2H-SiC [P63mc], started as wurtzite
functional: SCAN
remark: doubtful: it includes the strain energy of another functional's geometry
ΔE relative to P3m1: 3.18 meV per atom